Task: estimate the optB88-vdW//rev-vdW-DF2 result for AlH2(EtCp) adsorbed on Al-terminated Ni2Al3(10-11) (remark: the same calculation in rev-vdW-DF2 missed its lab check on binding energies; an adsorbate's ring lies on the surface, and has nearly left its metal).
Answer: harmonic free energy of adsorption at 10 Pa (200 °C) -0.90 eV, harmonic free energy of adsorption at 10 Pa (300 °C) -0.56 eV and harmonic free energy of adsorption at 10 Pa (400 °C) -0.22 eV

Q: What does ωB97M-V//r2SCAN+rVV10 give for the ligand transfer O* + CH3COCl → O-CO(CH3)* + Cl*, which hands Cl to a top Zn atom (originally bonded to 3 O) on bare wurtzite ZnO(10-10) (1.34 nm² cell) (remark: not checked against measurements)?
A: The adsorption energy before reaction (negative if bound) is -0.97 eV, the reaction energy (from the separated reactants to the product) is -3.14 eV and the reaction energy (from the separated reactants to the product, at the best site found) is -3.24 eV.

Task: estimate the rev-vdW-DF2 result for an ordered monolayer of the carboxylic acid C8H8O2 (R-COOH → RCOO* + ½ H2, R = benzyl) on clean RuAl(110) surface (areal density 3.19 nm⁻², 2-molecule supercell) (remark: r2SCAN+rVV10's magnetism here may be an artefact; a ring has leant over, and binds through its carbons).
Answer: mean number of bonds to the surface 5.5 per molecule, bond length from the molecule's O to the surface's Al 1.95 Å, mean bond length from the molecule's C to the surface's Ru 2.28 Å, mean bond length from the molecule's O to the surface's Ru 2.14 Å and bond length from the molecule's C to the surface's Al 2.38 Å

Q: What does LC-ωPBE-D3(BJ)/SMD//B3LYP-D4 give for H2F3⁻-induced Si–O scission of Si(NH2)2(OH)-OSiH3 (SiON cluster model) in water (associative pathway, 3 additional explicit waters, etchant concentration 1 mol/L) (remark: this method missed its lab check)?
A: The Gibbs energy of the third intermediate relative to the separated reactants (adduct, 25 °C) is -88.2 kJ/mol, the Gibbs energy of the fourth transition state relative to the separated reactants (Si-O breaks, 25 °C) is 7.7 kJ/mol and the Gibbs energy of the product complex relative to the separated reactants (25 °C) is -68.3 kJ/mol.